{"compound": "h-BN", "space_group": "P6_3/mmc", "system": "H interstitial paired with a substitutional O impurity at the N site, at the measured lattice, charge +1, spin 1/2, about Cs symmetry, nucleus: B with 3 N at 1.43 to 1.45 Å, 2.97 Å from the atom with the most spin, mean of 2 alike", "method": "PBEsol on HSE06 geometries", "isotropic hyperfine parameter a for ¹¹B [MHz]": -2.92, "¹¹B anisotropic hyperfine constant b (A∥ = a + 2b) [MHz]": -0.94, "¹¹B quadrupolar coupling constant CQ [MHz]": 3.39, "Voronoi atomic spin population ρ [electrons]": 0.011}